{"compound": "pristine (10-10) face of AlN", "system": "ordered monolayer of the sulfonic acid C12H26O3S (R-SO3H → RSO3* + H*, R = dodecyl, H* on a surface anion), 1-molecule cell, 3.24 molecules/nm²", "method": "rev-vdW-DF2", "remark": "this kind of calculation missed its lab check", "SAM thickness (uncoated surface's top atom to molecules' top atom, H atoms excluded) [angstrom]": 12.2}
{"compound": "aminated (001) surface of monoclinic HfO2 with 3.8 bridging NH2 and 3.8 bridging OH groups per nm²", "system": "Cl atom (bonded to Mo, and to Hf of the surface; accepting an H bond from N) of intact adsorbed MoO2Cl2, surface coverage 0.95 nm⁻²", "method": "HSE06 ΔSCF on r2SCAN+rVV10 geometries", "remark": "not checked against measurements; the surface is metastable, as it has a lower form", "Cl 2p3/2 BE shift (reference: Cl attached to Mo in MoO2Cl2 vapor) [eV]": -3.77}
{"compound": "N_O + H near the interface of amorphous Al2O3 on amorphous InGaZn4O7", "system": "depth in a-Al2O3 = 0.3 Å, relative to interface 1", "method": "HISS", "remark": "one site in one model; includes a wider rearrangement of the stack; not checked against measurements", "binding energy of H relative to a free H atom (positive if bound), charge state +3 before and after binding [eV]": 4.51, "binding energy of H relative to a free H atom (positive if bound), charge state +2 before and after binding [eV]": 3.79, "binding energy of H relative to a free H atom (positive if bound), charge state 0 before and after binding [eV]": 4.56, "energy released on binding a free H atom, with the Fermi level at mid-gap of amorphous InGaZn4O7 [eV]": 4.54}
{"compound": "(100)-oriented Si0.5Ge0.5 with a bare surface (tilted dimers, p(2×2) superstructure)", "system": "C atom (bonded to O and 2 C, and to Ge of the surface) of intact adsorbed acetylacetone (enol), surface coverage 0.82 nm⁻²", "method": "r2SCAN ΔSCF on r2SCAN+rVV10 geometries", "remark": "one random arrangement of the alloy", "C 1s core-level binding energy (CLBE, from the surface's pre-adsorption vacuum level, aligned to one measured peak) [eV]": 290.51}
{"compound": "Si2H6* scission to SiH3SiH2* + H* over Ni-terminated δ-phase Ni2Si (100) (lattice axes b < a < c) carrying 2.9 preadsorbed PF3 per nm²", "system": "1.05 nm² of surface per periodic cell", "method": "RPBE//rev-vdW-DF2", "remark": "the layer rearranges into a higher form than its reference, and a lower one may exist; it may split as it lands", "barrier height from the adsorbed reactant to the transition state [eV]": 0.03}
{"compound": "amorphous InGaZnO_x (In/Ga/Zn molar ratio 3/1/1)", "system": "Ga atom (bonded to 4 O at 1.81 to 1.90 Å) (the higher in coupling of 2 such), pristine structure from quench run 6", "method": "LAK on r2SCAN geometries", "remark": "such values missed their lab check; a learned potential made the glass", "nuclear quadrupole coupling constant C_Q of ⁷¹Ga [MHz]": 16.7}
{"compound": "gas-phase ligand exchange AlH(CH3CH(CH3)O)(CH3) + SiH4 → AlH2(CH3CH(CH3)O) + SiH3CH3", "method": "CCSD(T)//ωB97X-D3(BJ)", "remark": "not checked against measurements", "enthalpy of activation at 298 K (singlet pathway, from separated reactants) [kJ mol⁻¹]": 110.9}
{"compound": "stannic sulfide", "space_group": "P-3m1", "system": "1T, (0001)[2-1-10] shear, other stresses relaxed", "method": "r2SCAN+rVV10", "remark": "the indices depend on the axes' setting, which may be turned 180° about c from the usual one; on a k-mesh that may miss the band edges", "calculated E_gap (shear strain = 7.8%) [eV]": 1.71, "calculated E_gap (shear strain = 8.8%) [eV]": 1.69, "calculated E_gap (shear strain = 10.5%) [eV]": 1.66}
{"compound": "otherwise bare GaSb(110) slab with adsorbed ethanethiol", "system": "molecularly adsorbed at 0.63 per nm²", "method": "RPBE-D3//r2SCAN+rVV10", "remark": "the same calculation in r2SCAN+rVV10 missed its lab check", "E_ads (negative for stable adsorption) [eV]": -0.78}
{"compound": "non-crystalline GaF3", "system": "reaction Ga(HCOO)2* + F* → Ga vacancy + GaF(HCOO)2(g) at a top Ga atom (originally bonded to 5 F), simulation cell with a 1.39 nm² cross-section parallel to the surface", "method": "RPBE//r2SCAN+rVV10", "remark": "not checked against measurements; one site of one small amorphous model", "energy change on desorption of the etch product [eV]": 1.28}
{"compound": "interstitial B in the Mo(111) subsurface", "system": "areal boron concentration 1.9 nm⁻², lowest-energy configuration with the atom 2.15–4.3 Å below the surface", "method": "rev-vdW-DF2", "largest atomic displacement in the host lattice [angstrom]": 0.54, "lattice distortion energy of the host [eV]": 1.82}
{"compound": "β-trisilicon tetranitride", "system": "Cd_Si center, charge -1, spin 1/2, about Cs symmetry, nucleus: N with 3 Si at 1.74 to 1.77 Å, 2.87 Å from the atom with the most spin, mean of 2 alike", "method": "r2SCAN on HSE06 geometries", "¹⁴N NQCC [MHz]": -1.62, "spin density integrated over the atom's Voronoi cell [electrons]": 0.072}
{"compound": "the reactant complex of the gas-phase protolysis WO(OH)3Cl + H2O → WO(OH)4 + HCl", "system": "singlet", "method": "ωB97X-D3(BJ)", "H-Cl bond distance (bond that forms during the reaction) [angstrom]": 3.05, "MBO(H–Cl) for the bond formed during the reaction": 0.00}
{"compound": "magnesium monoxide", "system": "Al_Mg–N_O, charge 0, atom: Al with 1 N at 1.90 Å and 5 O at 2.02 to 2.06 Å, part of the defect", "method": "PBEsol ΔSCF on r2SCAN geometries", "remark": "such values missed their lab check, which had only other elements", "Al 2p XPS chemical shift vs. Al on the Mg site (q = +1) [eV]": -0.92}
{"compound": "IrF adsorbed on Si-terminated IrSi(011) (axes b < a < c) precovered with 10.2 F per nm²", "system": "1.57 nm² cell", "method": "rev-vdW-DF2", "remark": "the surface itself rearranges; the layer rearranges into a lower form than its reference; the search may have missed a lower arrangement of the layer; may include a further rebuilding of the surface", "Bader net charge Q_ads [e]": -0.70, "work function change upon adsorption, ΔΦ [eV]": 0.24, "highest adsorbate normal-mode frequency (harmonic approximation) [cm^-1]": 611}
{"compound": "In-Ga-O in the amorphous phase (In:Ga at. ratio 1:2)", "system": "O atom (bonded to 1 In and 2 Ga; 2.70 Å from the defect) at an O vacancy holding one H (charge +1; as H on metal; the missing O was bonded to 3 Ga; nearest metals Ga at 1.9 Å, Ga at 1.9 Å, Ga at 2.6 Å, In at 3.2 Å and Ga at 3.3 Å)", "method": "LAK on r2SCAN geometries", "remark": "such values missed their lab check; a learned potential made the glass", "C_Q (e²qQ/h) of ¹⁷O [MHz]": 4.34}
{"compound": "hexagonal germanium(IV) oxide", "system": "V_O–H_i, charge -1, C2 symmetry, local vibrational mode: the 4th highest of 4, in a phonon gap", "method": "r2SCAN", "remark": "its lab check passed, but had no case like this; the structure may be metastable in r2SCAN", "ω_harm [cm^-1]": 399, "harmonic frequency ω with an O atom 0.97 Å away from the defect's H labeled as ¹⁸O instead of ¹⁶O [cm^-1]": 391}
{"compound": "NH2/H-terminated GaN(10-10) (one NH2 on each surface Ga, one H on each surface N)", "system": "band of the N-H stretch of weakly hydrogen-bonded NH bonded to Ga and Si (one mode per cell) at the reacting site after the step N-H* + SiMe3(NMe2) → N-SiMe3* + HNMe2, cell covering 1.0 square nanometres", "method": "PBEsol", "remark": "not checked against measurements; another conformer than in r2SCAN+rVV10; the product may have lower forms; rough, from few k-points", "in-plane infrared intensity Ix + Iy per cell [km/mol]": 24}
{"compound": "amorphous InGaZnO_x (In/Ga/Zn molar ratio 1/1/4)", "system": "O atom (neighbours Ga at 1.92 Å (which has 4 O), Zn at 1.96 Å (4 O), Zn at 2.03 Å (3 O), Zn at 2.15 Å (5 O); 2.89 Å from the defect) at an O vacancy (charge 0; the missing O was bonded to 1 Ga and 2 Zn; nearest metals Ga at 1.5 Å, Zn at 1.7 Å, Zn at 2.2 Å, Zn at 3.1 Å and Zn at 3.2 Å)", "method": "r2SCAN with a full core hole", "remark": "such values missed their lab check; a learned potential made the glass", "ΔE_onset (O K-edge XAS, relative to the same atom without the defect) [eV]": -0.34, "centre-of-gravity shift of the O K-edge absorption spectrum with respect to the same atom in the defect-free cell [eV]": 0.15}
{"compound": "In-Zn-O in the amorphous phase (In:Zn at. ratio 1:3)", "system": "O atom (neighbours Zn at 1.92 Å (which has 4 O), Zn at 1.93 Å (4 O), In at 2.06 Å (5 O), Zn at 2.32 Å (4 O); 3.52 Å from the defect) at an O vacancy (charge +2; the missing O was bonded to 2 In and 1 Zn; nearest metals In at 2.4 Å, In at 2.4 Å, Zn at 2.7 Å, Zn at 3.0 Å and Zn at 3.4 Å)", "method": "r2SCAN ΔSCF", "remark": "not checked against measurements; a learned potential made the glass; without the cell's charged background, about 0.2 eV higher per unit of positive charge", "O 1s BE shift vs. mean O BE of the defect-free film [eV]": 0.03}
{"compound": "an antiparallel bilayer of CdI2-type ZnBr2 on SnS2 in AbC BaC stacking", "system": "sites lettered from the bottom, anions in capitals, strained to a common lattice", "method": "LDA", "remark": "not checked against measurements", "calculated energy band gap [eV]": 1.46}
{"compound": "hafnium zirconate", "space_group": "Pc", "system": "F_O–Y_Hf, polar orthorhombic phase, Hf and Zr in alternate (001) planes, charge -1, spin 1/2, on the O site with 1 Hf and 2 Zr at a mean 2.11 Å, about C1 symmetry, nucleus: Y with 7 O at 2.15 to 3.00 Å and 1 F at 2.32 Å, part of the defect, 3.9 Å from the atom with the most spin", "method": "HSE06", "remark": "this charge is never the stable one", "spin density integrated over the atom's Voronoi cell [electrons]": 0.001, "integrated d spin density inside the atomic PAW sphere [electrons]": 0.001}
{"compound": "F-43m 3C-SiC with O impurities filling 3.12% of the C sites (N_O = 1.5×10²¹ cm⁻³)", "system": "periodic doping, neutral charge state, lattice vectors held at pristine r2SCAN values, 3m symmetry at the dopant, SOC off", "method": "r2SCAN", "remark": "not checked against measurements; another form is close in energy, and other methods may prefer it", "number of free electrons per dopant atom": 2}
{"compound": "TiI4 + GeH3 → TiI3 + GeH3I (abstraction, gas phase)", "method": "PBE0-D3(BJ)//ωB97X-D3(BJ)", "remark": "the same calculation in ωB97M-V missed its lab check on transition metals' reaction enthalpies", "H(products) − H(reactants) at 298 K [kJ mol⁻¹]": -57.4}
{"compound": "a single Re adatom on bare RuAl(110)", "system": "unreacted with the surface", "method": "RPBE", "remark": "the same calculation in r2SCAN+rVV10 missed its lab check", "energy gain on adsorption of an isolated atom, E(slab) + E(free atom) − E(adatom/slab) [eV]": 4.87}
{"compound": "h-boron nitride", "system": "Be_B–Si_B, at the measured lattice, charge -1, spin 1/2, about C1 symmetry, nucleus: B with 3 N at 1.40 to 1.47 Å, 2.54 Å from the atom with the most spin", "method": "PBEsol on HSE06 geometries", "remark": "this charge is never the stable one", "¹¹B isotropic HFCC [MHz]": -0.90, "¹¹B anisotropic hyperfine constant b (A∥ = a + 2b) [MHz]": 1.34, "CQ(¹¹B) [MHz]": 3.48, "spin density integrated over the atom's Voronoi cell [electrons]": 0.015}
{"compound": "AlGa7As8", "space_group": "F-43m", "system": "Fe_Al center, atomically ordered alloy", "method": "DD-RSH-CAM", "remark": "this method missed its lab check on levels", "zero-phonon line (ZPL) for electron capture at q = 0 [eV]": 1.29, "Franck–Condon shift for electron capture at charge 0 [eV]": 0.10, "PL band maximum ħω_max for radiative capture of a CBM electron in charge state 0 [eV]": 1.19, "luminescence band width at 300 K for capture of an electron by the defect with charge 0 [eV]": 0.17}
{"compound": "β-gallium sesquioxide", "system": "As_Ga center, Ga site in a shell of 4 O, mean radius 1.84 Å, charge states +2 and +1 with net moments of 0 μB and 1 μB respectively", "method": "HSE06", "remark": "one charge is never the lowest (negative U); from an extrapolated curve; such values missed their lab check", "Franck–Condon shift dFC in charge state +1, from the geometry of charge state +2 [eV]": 1.70, "Huang–Rhys S of the final charge state +1 after a vertical transition at the geometry of charge state +2": 37}
{"compound": "first transition state in the aqueous cleavage of the Si-O bond of Si(OH)3-OSO2OH (a cluster model of SiO2 in sulfuric acid) by H2PO4⁻", "system": "3 further explicit waters, etchant at 1 mol/L, associative path; at this point: Si-O forms", "method": "B3LYP-D4/C-PCM", "r(Si–O_leaving) [angstrom]": 1.700, "unsigned wavenumber of the imaginary mode [cm^-1]": 100, "Si-O distance (forming bond) [angstrom]": 2.436, "angle between the incoming and leaving groups at the reaction center [°]": 175}
{"compound": "amorphous SiO2 with 2.1 OSiMe3 and 2.1 OH per nm²", "system": "N atom (in C5H9N2, which has no bond to the surface; bonded to 3 C; one of 2 alike) of reacted 1,3-dimethylimidazol-2-ylidene (turned into C5H9N2 (with H from the slab, with no bond to the surface)), coverage 0.69 per nm²", "method": "r2SCAN ΔSCF on r2SCAN+rVV10 geometries", "remark": "not checked against measurements; one small patch, and a learned potential made the glass; the surface is metastable, as it has a lower form; other products may be lower", "N 1s binding-energy shift from the gas-phase IMe reference (N bonded to 3 C) [eV]": 1.33, "initial-state part of the N 1s shift (relative to N bonded to 3 C in gaseous IMe) [eV]": 2.13, "final-state (screening) part of the N 1s shift (relative to N bonded to 3 C in gaseous IMe) [eV]": -0.80}
{"compound": "indium monophosphide", "system": "N_P–S_P, charge +1, Cs symmetry, local vibrational mode: the highest of 3, mainly a stretch of In-N", "method": "r2SCAN", "isotopic shift in harmonic frequency on replacing the defect's ¹⁴N with ¹⁵N [cm^-1]": -14.6}
{"compound": "(100) HfF4 surface", "system": "ligand transfer F* + SiI4 → I* + SiFI3, which hands I to a top Hf atom (originally bonded to 6 F), simulation cell with a 1.52 nm² cross-section parallel to the surface", "method": "r2SCAN+rVV10", "Bader charge on the reacting F atom in the transition state [e]": -0.87, "Bader charge on the reacting Si atom in the transition state [e]": 2.03, "Bader charge on the reacting I atom in the transition state [e]": -0.42}